First-principles data

scalar-relativistic PBE0 run on potassium–thallium neutral-atom pair in isolation, lowest electronic state found, relative to the separate atoms (remark: not checked against measurements; lacks spin-orbit coupling, which matters here) finished: interaction energy (1.6 Å apart) = 19.59 eV, interaction energy (1.8 Å apart) = 9.989 eV, interaction energy (2 Å apart) = 5.106 eV, interaction energy (2.2 Å apart) = 2.546 eV, interaction energy (2.4 Å apart) = 1.203 eV, interaction energy (2.6 Å apart) = 0.526 eV
r2SCAN+rVV10//rev-vdW-DF2 run on atomic F adsorbed on Si-terminated hexagonal MoSi2(10-11) (remark: the same calculation in rev-vdW-DF2 missed its lab check on binding energies) finished: harmonic free energy of adsorption at 10 Pa (200 °C) = -4.00 eV, harmonic free energy of adsorption at 10 Pa (300 °C) = -3.79 eV, harmonic free energy of adsorption at 10 Pa (400 °C) = -3.58 eV